Calculated properties

Crystal  Space group  Method  Result
RuIr<sub>3</sub>O<sub>8</sub>  Cmmm  SevenNet-l3i5 (machine-learned potential)  lowest optical-branch frequency at the BZ center (negative for an imaginary mode) 115.7 1/cm
Ni<sub>2</sub>GaAl<sub>2</sub>  P3m1  DFT (PBEsol)  lowest optical-branch frequency at the BZ center (negative for an imaginary mode) 158.9 1/cm
HfZrS<sub>3</sub>Se  Pm  PET-MAD-S 1.6+D3(BJ) (machine-learned potential)  lowest optical-branch frequency at the BZ center (negative for an imaginary mode) 66.23 1/cm
PtNiAl2  I4/mmm  SevenNet-0 (machine-learned potential)  lowest optical-branch frequency at the BZ center (negative for an imaginary mode) 55.34 1/cm
MgScSe2I  I-4m2  DFT (PBEsol)  lowest optical-branch frequency at the BZ center (negative for an imaginary mode) 34.41 1/cm
Zn5Se3Te2  Imm2  PET-MAD-S 1.6 (machine-learned potential)  lowest optical-branch frequency at the BZ center (negative for an imaginary mode) 50.15 1/cm
TiPd<sub>2</sub>Ag  Pmmn  EAM (force field)  lowest optical-branch frequency at the BZ center (negative for an imaginary mode) 72.80 1/cm
TaWC  P3m1  PET-MAD-S 1.6 (machine-learned potential)  lowest optical-branch frequency at the BZ center (negative for an imaginary mode) 104.2 1/cm
CdHgSTe  R3m  PET-OMat-S (machine-learned potential)  lowest optical-branch frequency at the BZ center (negative for an imaginary mode) 16.31 1/cm
ScInAl<sub>2</sub>N<sub>4</sub>  R-3m  PET-MAD-S 1.6+D3(BJ) (machine-learned potential)  lowest optical-branch frequency at the BZ center (negative for an imaginary mode) 127.2 1/cm
In<sub>3</sub>Ga<sub>2</sub>AsSb<sub>4</sub>  R3m  DFT (PBE)  lowest optical-branch frequency at the BZ center (negative for an imaginary mode) 25.52 1/cm
MnFe<sub>3</sub>B<sub>2</sub>  Fmm2  PET-OMat-S (machine-learned potential)  lowest optical-branch frequency at the BZ center (negative for an imaginary mode) 132.9 1/cm
FeCoNi  C2/m  PET-OMat-S (machine-learned potential)  lowest optical-branch frequency at the BZ center (negative for an imaginary mode) 120.2 1/cm
LiPdAgIn  F-43m  MACE-MPA-0 (machine-learned potential)  lowest optical-branch frequency at the BZ center (negative for an imaginary mode) 102.2 1/cm
Ru<sub>3</sub>Co<sub>2</sub>NiAl<sub>6</sub>  P-3m1  SevenNet-0 (machine-learned potential)  lowest optical-branch frequency at the BZ center (negative for an imaginary mode) 77.19 1/cm
Nb<sub>2</sub>VSn  Ama2  PET-OMat-S (machine-learned potential)  lowest optical-branch frequency at the BZ center (negative for an imaginary mode) 82.91 1/cm
B<sub>4</sub>N<sub>3</sub>P  R-3m  PET-MAD-S 1.6+D3(BJ) (machine-learned potential)  lowest optical-branch frequency at the BZ center (negative for an imaginary mode) 50.32 1/cm
FePtNi<sub>2</sub>  Imma  EAM (force field)  lowest optical-branch frequency at the BZ center (negative for an imaginary mode) 72.91 1/cm
Ti5NbN6  C2/m  PET-OMAD-S (machine-learned potential)  lowest optical-branch frequency at the BZ center (negative for an imaginary mode) 101.5 1/cm
YNbO<sub>4</sub>  P2/c  SevenNet-0 (machine-learned potential)  lowest optical-branch frequency at the BZ center (negative for an imaginary mode) 121.1 1/cm
GaAlS3  C2/m  DFT (PBE)  lowest optical-branch frequency at the BZ center (negative for an imaginary mode) -52.97 1/cm
ordered In<sub>0.75</sub>Ga<sub>0.25</sub>Sb  Cm  PET-MAD-S 1.6 (machine-learned potential)  lowest optical-branch frequency at the BZ center (negative for an imaginary mode) 38.05 1/cm
FePdAs<sub>2</sub>Se<sub>2</sub>  P2<sub>1</sub>  MACE-MPA-0 (machine-learned potential)  lowest optical-branch frequency at the BZ center (negative for an imaginary mode) 90.18 1/cm
Fe2Ni3  Immm  EAM (force field)  lowest optical-branch frequency at the BZ center (negative for an imaginary mode) 65.00 1/cm
ordered In<sub>0.5</sub>Ga<sub>0.5</sub>Se  R3m  DFT-LDA  lowest optical-branch frequency at the BZ center (negative for an imaginary mode) 46.22 1/cm
MgAl<sub>4</sub>  P-1  DFT (PBEsol)  lowest optical-branch frequency at the BZ center (negative for an imaginary mode) 126.9 1/cm
In<sub>2</sub>Ga<sub>2</sub>AlP<sub>5</sub>  R3m  DFT (PBE)  lowest optical-branch frequency at the BZ center (negative for an imaginary mode) 44.67 1/cm
TiNbSi<sub>2</sub>  Immm  SevenNet-l3i5 (machine-learned potential)  lowest optical-branch frequency at the BZ center (negative for an imaginary mode) 115.7 1/cm
Hf<sub>2</sub>W<sub>2</sub>N<sub>5</sub>  C2/m  PET-OMat-S (machine-learned potential)  lowest optical-branch frequency at the BZ center (negative for an imaginary mode) 68.80 1/cm
SiCO<sub>4</sub>  C222<sub>1</sub>  DFT (PBEsol)  lowest optical-branch frequency at the BZ center (negative for an imaginary mode) 107.2 1/cm; ⟨ε<sub>∞</sub>⟩ 2.780
Li<sub>3</sub>GaAl<sub>2</sub>O<sub>6</sub>  C2/m  SevenNet-0 (machine-learned potential)  lowest optical-branch frequency at the BZ center (negative for an imaginary mode) 167.2 1/cm
LaMnRuSi<sub>2</sub>  I-4m2  PET-OMat-S (machine-learned potential)  lowest optical-branch frequency at the BZ center (negative for an imaginary mode) 135.4 1/cm